First-principles data

Compound, Symmetry, Case, Theory, Remark, Result
alpha-dimagnesium tricarbide, -, -, DFT-PBEsol, -, shear modulus (VRH average) 44.96 GPa; E_Hill 116.2 GPa; polycrystalline Poisson's ratio ν (Hill average) 0.292; polycrystalline longitudinal elastic wave velocity v_l 8.251 km/s; v_t (polycrystal) 4.470 km/s; Debye temperature from elastic constants 640.0 K
bixbyite indium sesquioxide, -, "substitutional Mn on the In site (site 1 of 2), 1 in every 16 substituted", DFT (r2SCAN), -, total spin magnetic moment of the cell 4 μ_B; maximum local spin moment 3.548 μ_B
NaPSe3, "C2/m, monoclinic", -, DFT-PBEsol, without LO-TO splitting, highest phonon wavenumber at q = 0 (without LO–TO splitting) 476 cm⁻¹
SrMnZrN3, -, "(110) film, about 9 Å thick (on the ordered crystal's own axes)", hybrid DFT (HSE06), -, net magnetic moment μ 0.28 μB/atom
Sc4PdNi3, "R-3m, rhombohedral", "substitutional Ag on the Pd site, 1 in every 4 substituted", DFT-PBEsol, -, substitutional energy 1.32 eV
Ta2NbMo5, "I4/mmm, tetragonal", "substitutional Ti on the Nb site, 1 in every 4 substituted", SevenNet-0 (machine-learned potential), -, substitutional energy -0.38 eV
Ba3IrC3N3, "P6_3/m, hexagonal", "(0001)-oriented surface, slab thickness = 11.4 Å", DFT (r2SCAN), -, VBM depth below vacuum 1.85 eV
MoFe2Al, "Fm-3m, cubic", "(1 1 0)-oriented surface, slab thickness = 10.2 Å", PBEsol+SOC, not the ground state, net magnetic moment μ 0.10 μB/atom
Mn3IrRhSe8, "Cm, monoclinic", -, DFT-PBEsol, not the ground state, "near-Fermi-level density of states (DOS, window half-width ≈ 0.4 eV) 0.459 states/eV per atom; spin polarization near E_F -8.37 %; maximum local spin moment 4.157 μ_B; enthalpy of mixing ΔH_mix from the C2/m end members Mn3Rh2Se8 and Mn3Ir2Se8 -0.168 meV/atom"
Cs7RbAs2I2, "Pm, monoclinic", -, DFT (r2SCAN), -, enthalpy of mixing ΔH_mix from the R-3m end members Cs4AsI and Rb4AsI -0.903 meV/atom
LaPd2Ga, "P6_3/mmc, hexagonal", -, DFT-PBEsol, -, compression modulus 97 GPa
LaPdSi, "I4_1md, tetragonal", "(1 1 0)-oriented surface, slab thickness = 12.0 Å", DFT-PBEsol, -, surface energy σ 1.22 J/m2
MgZn5S3Te3, "P3m1, trigonal", "substitutional I on the S site (next to 4 Zn), 1 in every 9 substituted", PET-OMAD-S+D3(BJ) (machine-learned potential), -, substitutional energy 0.74 eV
K2Cd2SSe2, C2/m, -, DFT (r2SCAN), doubtful, directionally averaged hole effective mass (harmonic mean) 0.746 m_e
Sc2Ir2O7, Fd-3m, "neutral O vacancy (next to 4 Sc), 44-atom cell, from the pure elements", DFT-PBEsol, -, ΔE_f 4.59 eV
Tl2ZnSiTe4, "I-42m, tetragonal", "(1 0 0)-oriented surface, slab thickness = 12.5 Å", DFT (r2SCAN), -, calculated smallest direct gap 1.039 eV
La2YNi2B2N3, "I4/mmm, tetragonal", "(1 0 0)-oriented surface, slab thickness = 3.6 Å", HISS, -, calculated energy band gap 0.00 eV
Zr6C3O2, "C2/m, monoclinic", "(1 1 0)-oriented surface, slab thickness = 4.7 Å", DFT (r2SCAN), -, calculated energy band gap 0.00 eV
Rh3Cu, "I4/mmm, tetragonal", "substitutional Ag on the Cu site, 1 in every 8 substituted", DFT (r2SCAN), -, "near-Fermi-level density of states (DOS, window half-width ≈ 0.4 eV) 1.163 states/eV per atom"
Cd3HgSe2Te2, "Amm2, orthorhombic", "neutral Se-site vacancy (next to 2 Cd and 2 Hg), supercell size: 32 atoms", DFT-PBEsol, -, calculated largest eigenvalue gap in the neighborhood of the Fermi level 0.771 eV; calculated highest occupied to lowest unoccupied eigenvalue gap 0.771 eV
Hf5Zr7Fe2Ni2, C2, -, PBEsol+DMFT, -, highest long-lived on-site d-electron moment in the paramagnetic (PM) phase 0.478 μ_B; largest instantaneous d-shell magnetic moment 1.767 μ_B; effective mass enhancement 1.192
UPb2TeO8, "P2_1/c, monoclinic", "(0 0 1)-oriented surface, slab thickness = 7.9 Å", HISS, -, VBM depth below vacuum 7.12 eV
WMoSiGe3, "Cm, monoclinic", -, hybrid DFT (HSE06), -, calculated energy band gap 0.00 eV
TiMo3Te8, P-6m2, "neutral Ti interstitial, 36-atom cell", HSE12s, -, "near-Fermi-level density of states (DOS, window half-width ≈ 0.4 eV) 0.137 states/eV per atom"